Calculated properties

gas-phase dissociative ionization e⁻ + InMe3(PMe3) → InMe3 + PMe3⁺ + 2 e⁻ by ωB97M-V//ωB97X-D3(BJ) (remark: not checked against measurements) => reaction threshold energy from thermochemistry at 0 K 8.49 eV
gas-phase Mo(CO)⁺ production via e⁻ + Mo(CO)(PF3) → Mo(CO)⁺ + PF3 + 2e⁻ by ωB97M-V//ωB97X-D3(BJ) (remark: not checked against measurements; a ground state's spin is unsure) => reaction threshold energy from thermochemistry at 0 K 7.58 eV